Compound	Symmetry	Case	Theory	Result
BiCu2InO4	P2/m	-	LAK	m_h* (harmonic average over directions) 1.232 m0
HfWS₂Te₂	No. 187	-	LDA (VWN)	calculated E_g 0.00 eV
PbSn₃O₄	-	isolated sheet, -0.8% uniaxial strain in its plane, at right angles to a shortest lattice vector	PBEsol	calculated E_g (direct) 2.859 eV
AlGaP₂	No. 46	-	GFN1-xTB (tight binding)	ΔE relative to the P4̄m2 configuration 1.931 meV atom⁻¹
Cr₄MgSe₈	No. 160	on the lattice of MgCr4S8	PBE	electronic DOS in a window of about ±0.4 eV centered on the Fermi energy 0.346 states/eV per atom; spin polarisation near the Fermi level 68.95 %; highest spin magnetic moment among all atomic sites 2.666 Bohr magnetons
ZrN	No. 194	-3% biaxial strain in the (0001) plane	PBEsol	electronic DOS in a window of about ±0.2 eV centered on the Fermi energy 0.293 states/eV per atom; E_strain 40.64 meV atom⁻¹; average in-plane stress (tensile positive) -18.67 GPa
Al₄AsSb₃	No. 121	+2.4% biaxial strain in the (001) plane, other dimensions held	PBEsol	lowest optical phonon frequency at Γ (imaginary shown as negative) 72.39 1/cm
Al₃In₂As₅	No. 5	-	SevenNet-l3i5+D3(BJ) (machine-learned potential)	lowest optical phonon frequency at Γ (imaginary shown as negative) 66.38 1/cm
Ba₃Si₂	No. 96	-	LDA	m_h* (harmonic average over directions) 2.431 m0
ZnHgCdTe₃	No. 44	+3% biaxial strain in the (001) plane	PBEsol	mean atomic volume 32.5 Å^3/atom
Zr3HfO8	I-42m	-	PBE	theoretical density 7.000 g/cc; ⟨d_NN⟩ 2.072 angstrom; cell length a 5.111 angstrom; c-axis length 10.54 angstrom
NiNa₃KO₃	No. 9	-	PBE+U	ΔH_f -1.35 eV per atom